Simulation summary

monoclinic Ho2V2C3 (space group C2/m, monoclinic), (0 0 1) surface plane / r²SCAN / electron work function: 3.99 eV
Sc5TiN6 (space group C2/m), (131) surface / r²SCAN / electron work function: 2.55 eV